Calculations on Hf on Ga's site in CuAu-ordered GaAlAs2 (P-4m2) (an ordered alloy) with DD-RSH-CAM yield a nearest-neighbour Hf–As distance, charge state +1 of 2.59 Å, a Hf displacement from the ideal lattice site, charge state +1 of 0.03 Å, a nearest-neighbour Hf–As distance, charge state 0 of 2.57 Å and a Hf displacement from the ideal lattice site, charge state 0 of 0.07 Å.
With r²SCAN, we obtain for Hf(B) in cubic BAs (F-43m) (remark: this charge state isn't settled) a nearest-neighbour Hf–As distance, charge state +1 of 2.36 Å, a Hf displacement from the ideal lattice site, charge state +1 of 1.05 Å, a nearest-neighbour Hf–B distance, charge state 0 of 2.36 Å, a Hf displacement from the ideal lattice site, charge state 0 of 1.53 Å, a nearest-neighbour Hf–B distance, charge state -1 of 2.18 Å and a Hf displacement from the ideal lattice site, charge state -1 of 1.95 Å.
Calculations on Hf(In) in cubic In3AlAs4 (P-43m) (an ordered alloy) with r2SCAN+rVV10 yield a nearest-neighbour Hf–As distance, charge state +1 of 2.59 Å and a Hf displacement from the ideal lattice site, charge state +1 of 0.01 Å.